Calculated properties

Compound & Space group & Case & Theory & Result \\
\hline
(101)-oriented Ba$_5$Ca surface & #123 & film thickness 13.7 Å & r²SCAN & mean nearest-neighbor separation 4.218 Å; z$_{max}$ − z$_{min}$ of the slab's atomic positions 12.68 Å; shortest interatomic distance d$_{min}$ 4.097 Å \\
GaAlAsSb & R3m & (11-20) surface, 10.4 Å film & r²SCAN & mean nearest-neighbor separation 2.516 Å; z$_{max}$ − z$_{min}$ of the slab's atomic positions 9.325 Å; shortest interatomic distance d$_{min}$ 2.409 Å \\
Fe$_2$Pd$_8$Au & - & slab model of the (001) surface, approximately 12 Å thick, indexed in the ordered unit cell, with Pt on the outermost Pd sites & GGA-PBEsol & mean nearest-neighbor separation 2.600 Å; thickness excluding van der Waals radii 11.09 Å; distance from a substituted site to the nearest host atom in the film 2.606 Å \\
Ta8Zn & - & (110) film, about 14 Å thick, with Zr for the outermost Ta & GGA-PBEsol & mean nearest-neighbor separation 2.796 Å; thickness excluding van der Waals radii 11.57 Å; distance from a substituted site to the nearest host atom in the film 2.822 Å \\
(10-10)-oriented CePtIn surface & #189 & film thickness 19.5 Å & GGA-PBEsol & mean nearest-neighbor separation 2.844 Å; z$_{max}$ − z$_{min}$ of the slab's atomic positions 17.95 Å; shortest interatomic distance d$_{min}$ 2.733 Å \\
(110)-oriented Y$_2$CoZn surface & #225 & film thickness 12.0 Å & r²SCAN & mean nearest-neighbor separation 2.828 Å; z$_{max}$ − z$_{min}$ of the slab's atomic positions 9.849 Å; shortest interatomic distance d$_{min}$ 2.635 Å \\
(110)-oriented V$_2$Pd$_3$ surface & #63 & film thickness 8.9 Å & r²SCAN & mean nearest-neighbor separation 2.541 Å; z$_{max}$ − z$_{min}$ of the slab's atomic positions 7.945 Å; shortest interatomic distance d$_{min}$ 2.458 Å \\
Y3PdZn2 & P4/mmm & (110) surface, 5.0 Å film & r²SCAN & mean nearest-neighbor separation 2.893 Å; z$_{max}$ − z$_{min}$ of the slab's atomic positions 2.982 Å; shortest interatomic distance d$_{min}$ 2.789 Å \\
(001)-oriented Li$_9$BiSb$_2$ surface & #71 & film thickness 20.8 Å & HSE & mean nearest-neighbor separation 2.780 Å; z$_{max}$ − z$_{min}$ of the slab's atomic positions 18.87 Å; shortest interatomic distance d$_{min}$ 2.698 Å \\
(100)-oriented Co$_8$Sn surface & #139 & film thickness 11.3 Å & r²SCAN & mean nearest-neighbor separation 2.372 Å; z$_{max}$ − z$_{min}$ of the slab's atomic positions 9.911 Å; shortest interatomic distance d$_{min}$ 2.266 Å \\
SrZn & Pnma & (001) surface, 15.5 Å film & r²SCAN & mean nearest-neighbor separation 2.897 Å; z$_{max}$ − z$_{min}$ of the slab's atomic positions 14.03 Å; shortest interatomic distance d$_{min}$ 2.527 Å \\
(100)-oriented Tl$_2$ZnSnSe$_4$ surface & #121 & film thickness 12.0 Å & HSE & mean nearest-neighbor separation 2.726 Å; z$_{max}$ − z$_{min}$ of the slab's atomic positions 10.76 Å; shortest interatomic distance d$_{min}$ 2.488 Å \\